Within PET-OMat-S (machine-learned potential), tetragonal MnFe [P4/mmm] ((100)-plane biaxial strain: -4.5%) is found to have a lowest optical phonon at the zone centre (negative if imaginary) of 209.2 cm⁻¹.

CrBO3 [R-3c] was studied in r2SCAN, where its lowest optical phonon at the zone centre (negative if imaginary) equals 274.9 cm⁻¹.

Within PET-OMat-S (machine-learned potential), cubic Li<sub>2</sub>Sr [Fd-3m] is found to have a lowest optical phonon at the zone centre (negative if imaginary) of 87.25 cm⁻¹.

Within PET-OMat-S (machine-learned potential), θ-CuGa<sub>2</sub> is found to have a lowest optical phonon at the zone centre (negative if imaginary) of 55.57 cm⁻¹.

Sc3Y2N5 [I4/mmm] was studied in PET-MAD-S 1.6 (machine-learned potential), where its lowest optical phonon at the zone centre (negative if imaginary) equals 119.8 cm⁻¹.

Hg2SSe [P3m1] (on the lattice of Cd2SSe) was studied in PET-OMat-S (machine-learned potential), where its lowest optical phonon at the zone centre (negative if imaginary) equals 23.14 cm⁻¹.

Within PBE, trigonal PbGe<sub>7</sub> [P3m1] is found to have a lowest optical phonon at the zone centre (negative if imaginary) of 30.67 cm⁻¹.

Within PBEsol, indium monophosphide (ε = +2.4% along [001], all other strain components zero) is found to have a lowest optical phonon at the zone centre (negative if imaginary) of 286.1 cm⁻¹.

Within PBE+D3(BJ), trigonal ordered W<sub>0.5</sub>Mo<sub>0.5</sub>SeTe [P3m1] (-2.4% [1-100] uniaxial strain) is found to have a lowest optical phonon at the zone centre (negative if imaginary) of 29.04 cm⁻¹.

An atomically thin sheet of VSSe (biaxially strained in plane by +0.5%) was studied in PBE, where its lowest optical phonon at the zone centre (negative if imaginary) equals 151.0 cm⁻¹.

orthorhombic CoNi<sub>3</sub>Si<sub>8</sub> [Pmmm] ((001)-plane biaxial strain: +2%) was studied in PBE, where its lowest optical phonon at the zone centre (negative if imaginary) equals 107.6 cm⁻¹.

Within MACE-MPA-0 (machine-learned potential), 1H-CaAlSi (+1.5% biaxial (0001) strain at constant perpendicular cell length) is found to have a lowest optical phonon at the zone centre (negative if imaginary) of 88.87 cm⁻¹.

hexagonal vanadium(III) nitride [P6<sub>3</sub>/mmc] (-3% biaxial (0001) strain at constant perpendicular cell length) was studied in PET-OMat-S (machine-learned potential), where its lowest optical phonon at the zone centre (negative if imaginary) equals 257.1 cm⁻¹.

MgZnO2 [P3m1] was studied in PET-OMat-S+D3(BJ) (machine-learned potential), where its lowest optical phonon at the zone centre (negative if imaginary) equals 129.6 cm⁻¹.

Within PBEsol, hexagonal cadmium monosulfide [P6<sub>3</sub>mc] (fixed CdSe cell) is found to have a lowest optical phonon at the zone centre (negative if imaginary) of 50.06 cm⁻¹.

α-quartz silicon(IV) oxide [P3<sub>1</sub>21] ((0001)-plane biaxial strain: -0.5%) was studied in PET-OMat-S (machine-learned potential), where its lowest optical phonon at the zone centre (negative if imaginary) equals 121.0 cm⁻¹.

hexagonal LaNi<sub>3</sub>B<sub>2</sub> [P6/mmm] was studied in PBEsol, where its lowest optical phonon at the zone centre (negative if imaginary) equals 124.1 cm⁻¹.

rhombohedral ordered Cd<sub>0.5</sub>Hg<sub>0.5</sub>Se<sub>0.5</sub>Te<sub>0.5</sub> [R3m] ((0001)-plane biaxial strain: +3%) was studied in Stillinger-Weber (force field), where its lowest optical phonon at the zone centre (negative if imaginary) equals 51.61 cm⁻¹.

Within SevenNet-l3i5 (machine-learned potential), rhombohedral ordered K<sub>0.5</sub>Li<sub>0.5</sub>TaO<sub>3</sub> [R3m] is found to have a lowest optical phonon at the zone centre (negative if imaginary) of -38.37 cm⁻¹.

Within PBEsol, TiSi3O8 [Cmmm] is found to have a lowest optical phonon at the zone centre (negative if imaginary) of 141.7 cm⁻¹.

Within PBE, orthorhombic ordered Si<sub>0.5</sub>Ge<sub>0.5</sub> [Amm2] ((100)-plane biaxial strain: +2.4%) is found to have a lowest optical phonon at the zone centre (negative if imaginary) of 79.75 cm⁻¹.

rhombohedral SrAg<sub>2</sub>ZrSn<sub>2</sub> [R3m] was studied in AM05, where its lowest optical phonon at the zone centre (negative if imaginary) equals 59.63 cm⁻¹.

Within PBE, rhombohedral ordered LiCl<sub>0.5</sub>Br<sub>0.5</sub> [R-3m] (sheared by +1.5% between the [1-100] and [0001] axes) is found to have a lowest optical phonon at the zone centre (negative if imaginary) of 79.91 cm⁻¹, a mean electronic relative permittivity of 3.198 and a long-wavelength refractive index (mean over directions) of 1.788.

tetragonal K<sub>2</sub>TaSbO<sub>6</sub> [P4/mmm] was studied in MACE-MPA-0 (machine-learned potential), where its lowest optical phonon at the zone centre (negative if imaginary) equals 53.46 cm⁻¹.

Within PBE, hexagonal CoAg [P-6m2] is found to have a lowest optical phonon at the zone centre (negative if imaginary) of 88.15 cm⁻¹.

CuAu-I ordered In<sub>0.5</sub>Ga<sub>0.5</sub>As ((001)-plane biaxial strain: +0.8%) was studied in PBEsol, where its lowest optical phonon at the zone centre (negative if imaginary) equals 57.32 cm⁻¹.

Na2NiGeO4 [P-3m1] was studied in PET-OMat-S (machine-learned potential), where its lowest optical phonon at the zone centre (negative if imaginary) equals -155.0 cm⁻¹.

orthorhombic indium monobismuthide [Pmmn] ((001)-plane biaxial strain: -1%) was studied in PET-OMAD-S (machine-learned potential), where its lowest optical phonon at the zone centre (negative if imaginary) equals 16.73 cm⁻¹.

trigonal ordered CdS<sub>0.75</sub>Te<sub>0.25</sub> [P3m1] ((0001)-plane biaxial strain: -2.4%) was studied in r2SCAN, where its lowest optical phonon at the zone centre (negative if imaginary) equals 22.04 cm⁻¹.

cubic calcium titanium trioxide [Pm-3m] was studied in PBE, where its lowest optical phonon at the zone centre (negative if imaginary) equals -147.2 cm⁻¹ and its mean electronic relative permittivity equals 6.306. In experiments on CaTiO3 (Pnma), the electronic permittivity is 6 (from n squared).

Within PET-OMat-S (machine-learned potential), rhombohedral ordered Ga<sub>0.8</sub>Al<sub>0.2</sub>As<sub>0.4</sub>Sb<sub>0.6</sub> [R3m] is found to have a lowest optical phonon at the zone centre (negative if imaginary) of 32.74 cm⁻¹.

tetragonal YPbPS [P4/mmm] (-4.5% biaxial (001) strain at constant perpendicular cell length) was studied in PBE, where its lowest optical phonon at the zone centre (negative if imaginary) equals 63.38 cm⁻¹.